rhombohedral Al4NiPt2 (R-3m, rhombohedral)
functional: GGA-PBEsol
B_0: 164 GPa

trigonal NbS2Se2W (P-3m1, trigonal)
functional: rVV10
B_0: 54 GPa

tetragonal Ba2Bi5Sn (I4mm, tetragonal), at the lattice parameters of Ba2AlBi5
functional: PET-OMat-S (machine-learned potential)
B_0: 32 GPa

Ti2PtNi (P21/m)
functional: PET-OMat-S (machine-learned potential)
B_0: 165 GPa

orthorhombic CdPb4SeTe4 (Imm2, orthorhombic)
functional: SG4
B_0: 41 GPa

monoclinic Ag2HgS3SiTe (Cm, monoclinic)
functional: PET-OMAD-S (machine-learned potential)
B_0: 50 GPa

tetragonal FeGaMn2N (P4/mmm, tetragonal)
functional: PET-OMat-S (machine-learned potential)
remark: doubtful: it relaxed to a cell whose proportions differ from the given one's by over 8%
B_0: 114 GPa

BaPtPb (P213)
functional: PET-MAD-S 1.6 (machine-learned potential)
B_0: 45 GPa

rhombohedral Co6Ni3Ti2W (R3m, rhombohedral)
functional: SevenNet-l3i5 (machine-learned potential)
B_0: 201 GPa

PtSe2 (P21/c)
functional: r2SCAN+rVV10
B_0: 44 GPa

orthorhombic B6Ta4V (Cmmm, orthorhombic)
functional: PET-MAD-S 1.6 (machine-learned potential)
B_0: 247 GPa

Hf6WSi (Pm-3)
functional: HSE
B_0: 115 GPa